Computed values

Formula & Symmetry & Case & Theory & Result \\
\hline
monoclinic Hf$_3$Zr$_3$NbN$_7$ & No. 8 & - & DFT (PBEsol) & density of states within about 0.4 eV of the Fermi level 0.321 states/eV per atom \\
hexagonal La$_6$InSn$_2$ & No. 189 & - & r2SCAN meta-GGA & density of states within about 0.2 eV of the Fermi level 1.228 states/eV per atom \\
(11-20)-oriented hexagonal Sc$_2$GeN surface & No. 194 & 8.0 Å thin film & r2SCAN+rVV10 & work function 3.0 eV \\
MgLa2Co2 & Immm & - & DFT (PBEsol) & density of states within about 0.2 eV of the Fermi level 0.795 states/eV per atom \\